We ran DD-RSH-CAM on boron in an interstitial position in MgZnSe2 [P-4m2] (chemically ordered alloy) (remark: a lower state may be missing; this method missed its lab check) and found that its highest stable charge q is 3 e and its lowest thermodynamically stable charge state is -1 e.

When strontium on the aluminum site in Ga7AlAs8 [F-43m] (chemically ordered alloy) is calculated with HSE06 hybrid DFT (remark: a further charge may be stable; not checked against measurements), the highest stable charge q is 0.00 e and the lowest thermodynamically stable charge state is -1 e.

We ran r2SCAN+rVV10 with HSE06 band edges on iodine on the selenium site in B1 lead monoselenide (remark: a further charge may be stable; this method missed its lab check) and found that its highest stable charge q is 1 e and its lowest thermodynamically stable charge state is 0.00 e.

When I on Se's site in 2H-MoSe2 [P63/mmc] is calculated with HSE06 hybrid DFT (remark: this method missed its lab check), the highest stable charge q is 1 e.

When scandium on the silicon site in α-quartz silicon(IV) oxide [P3_221] is calculated with DD-RSH-CAM (remark: the carriers may be the host's own; a charge may not be stable; this method missed its lab check), the highest stable charge q is 3 e.

When iron in an interstitial position in Zn4SeS3 [P-43m] (chemically ordered alloy) is calculated with HSE06 hybrid DFT (remark: a lower state may be missing; this method missed its lab check), the highest stable charge q is 2 e and the lowest thermodynamically stable charge state is 0.00 e.

We ran r2SCAN with HSE06 band edges on platinum on the aluminum site in InAlP2 [P-4m2] (remark: a charge may not be stable) and found that its highest stable charge q is 2 e.

We ran DD-RSH-CAM on F on As's site in InAl3As4 [P-43m] (an ordered alloy) (remark: a further charge may be stable) and found that its highest stable charge q is 2 e.

When beryllium on the antimony site in orthorhombic diantimony triselenide [Pnma] (at the 4c position, 6 × Se at ⟨d⟩ = 2.95 Å) is calculated with DD-RSH-CAM (remark: this method missed its lab check), the highest stable charge q is 1 e and the lowest thermodynamically stable charge state is -1 e.

We ran r2SCAN+rVV10 with HSE06 band edges on Bi on Se's site in alpha-GeSe [Pnma] (remark: a further charge may be stable; this method missed its lab check) and found that its highest stable charge q is 1 e and its lowest thermodynamically stable charge state is -1 e.

When phosphorus in an interstitial position in cristobalite-like germanium(IV) selenide [I-42d] is calculated with r2SCAN+rVV10 with HSE06 band edges (remark: a lower state may be missing; a charge may not be stable; a further charge may be stable), the highest stable charge q is 3 e.

When Ge on Bi's site in BiSbTe3 [P2/m] (an ordered alloy) is calculated with r2SCAN+rVV10 with HSE06 band edges (remark: this method missed its lab check), the highest stable charge q is 0.00 e and the lowest thermodynamically stable charge state is -1 e.